Simulation summary

r2SCAN meta-GGA predicts that Cu3HfTe4 in P-43m has a calculated density of 6.85 g cm⁻³, a decomposition energy ΔEd (compound minus competing phases) of 39 meV atom⁻¹, a crystal binding energy relative to isolated atoms of 3.79 eV atom⁻¹ and a D(EF) of 0.77 per eV per atom.